Simulation summary

Compound, Space group, System, Functional, Remark, Result
AgBr2Cs, "Cmcm, No. 63", "(021)-oriented surface, terminated by Cs over Br", r²SCAN+rVV10, -, surface energy γ 0.33 J/m²
Bi2BrNdO4, "P4/mmm, No. 123", "bromine-on-oxygen antisite defect (Br(O)), at the allowed chemical potentials that minimize its formation energy", r²SCAN with HSE06 band edges, further charges may be stable, defect formation energy with EF halfway between the VBM and CBM 1.80 eV
Hg3MgS4, "P-43m, No. 215", "(110)-oriented surface, terminated by MgHgS2 over Hg2S2, from the bulk band edges", HSE06, -, ionization potential (IP) 6.33 eV
Mg5Te4Se, P3m1, "Se vacancy, site 1b at 1/3 2/3 0.02", DD-RSH-CAM, -, E(2+/0) - E_VBM 2.26 eV; E_CBM - E(2+/0) 1.13 eV
B6Ni20V3, "Fm-3m, No. 225", "neutral vacancy on the vanadium sublattice (v(V)), 4a site (0, 0, 0), V-rich conditions", r2SCAN, -, formation energy E_f 2.15 eV
CuKSe3Zr, "Cmcm, No. 63", "(010)-oriented surface, terminated by half a plane of K over 2 Se, from the bulk band edges", HSE06, -, electron affinity 1.43 eV
defect chalcopyrite zinc aluminum telluride, -, "vacancy on the aluminum sublattice (V(Al)), 2b site (0, 0, 0.5), under growth conditions most favorable to the defect", r²SCAN+rVV10 with HSE06 band edges, further charges may be stable, formation energy at the VBM for charge state +3 1.46 eV; formation energy at the VBM for charge state +2 1.65 eV; formation energy at the VBM for charge state +1 2.00 eV; formation energy at the VBM for charge state 0 2.51 eV; formation energy at the VBM for charge state -1 2.74 eV; formation energy at the VBM for charge state -2 3.90 eV
half-Heusler PdSbSc, -, "(100)-oriented surface, terminated by Pd over ScSb, from the bulk band edges", HSE06, -, electron affinity 3.21 eV